Calculated properties

When TiSiO<sub>4</sub> (titanium orthosilicate) [I-4m2] is calculated with PBEsol (remark: doubtful: two programs disagree under PBEsol), the ε(0) is 15. As measured, Ti0.5Si0.5O2 (alloy) has a static permittivity of 23 (sol-gel film calcined at 600 C, 0.5 kHz to 13 MHz, approximate).